Computed values

With optPBE-vdW, we obtain for triclinic Ag3As2O8 (space group P-1, triclinic) a near-Fermi-level density of states (DOS, window half-width ≈ 0.4 eV) of 0.336 states/eV per atom.
With DFT (LDA), we obtain for cubic Fe2GaAl (space group Fm-3m, cubic) a near-Fermi-level density of states (DOS, window half-width ≈ 0.4 eV) of 1.167 states/eV per atom, a spin polarization near the Fermi level of -50.44 % and a maximum local spin moment of 0.650 μB.
Calculations on tetragonal ScNi2Au (space group P4/mmm, tetragonal) with HISS (remark: doubtful) yield a near-Fermi-level density of states (DOS, window half-width ≈ 0.4 eV) of 0.217 states/eV per atom.
With DFT (r2SCAN), we obtain for orthorhombic Ca2Mg25Sc18Ru9 (space group Cmmm, orthorhombic) (middle pair) a near-Fermi-level density of states (DOS, window half-width ≈ 0.4 eV) of 0.432 states/eV per atom.
Calculations on manganese replacing magnesium in tetragonal MgZr6Al (space group P4/mmm, tetragonal) (1 in 4) with DFT-PBEsol yield a near-Fermi-level density of states (DOS, window half-width ≈ 0.4 eV) of 0.983 states/eV per atom, a spin polarization near the Fermi level of -0.91 % and a maximum local spin moment of 3.709 μB.
Calculations on a neutral platinum-site vacancy (next to 4 Au, 4 Pt and 4 Zn) in tetragonal Pt3AuZn2 (space group P4/mmm, tetragonal) (24-atom cell) with hybrid DFT (HSE06) yield a near-Fermi-level density of states (DOS, window half-width ≈ 0.4 eV) of 0.252 states/eV per atom.
With r2SCAN-L, we obtain for rhenium replacing tungsten (next to 8 V and 6 W) in tetragonal TaV2W3 (space group P4/mmm, tetragonal) (1 in 12) a near-Fermi-level density of states (DOS, window half-width ≈ 0.4 eV) of 0.780 states/eV per atom.
Calculations on silver replacing palladium (12-fold site) in tetragonal MnPd5Ga (space group P4/mmm, tetragonal) (1 in 20) with DFT-PBEsol yield a near-Fermi-level density of states (DOS, window half-width ≈ 0.4 eV) of 0.643 states/eV per atom, a spin polarization near the Fermi level of 8.74 %, a total spin moment ms of the cell of 16.03 μB and a maximum local spin moment of 3.864 μB.
With rev-vdW-DF2, we obtain for tin replacing arsenic in monoclinic Sr2Ni2As2N (space group C2/m, monoclinic) (1 in 8) a near-Fermi-level density of states (DOS, window half-width ≈ 0.4 eV) of 0.602 states/eV per atom.
With r2SCAN+SOC, we obtain for a neutral hydrogen interstitial defect in cubic Hf2RuRh (space group Fm-3m, cubic) (32-atom cell) a near-Fermi-level density of states (DOS, window half-width ≈ 0.4 eV) of 0.672 states/eV per atom.
Calculations on a neutral gold-on-antimony antisite in cubic SrAu4Sb (space group F-43m, cubic) (24-atom cell) with DFT-PBEsol yield a near-Fermi-level density of states (DOS, window half-width ≈ 0.4 eV) of 0.308 states/eV per atom.
With DFT-PBEsol, we obtain for potassium replacing barium in cubic BaMoO3 (12.5% K) (remark: doubtful) a near-Fermi-level density of states (DOS, window half-width ≈ 0.4 eV) of 0.350 states/eV per atom.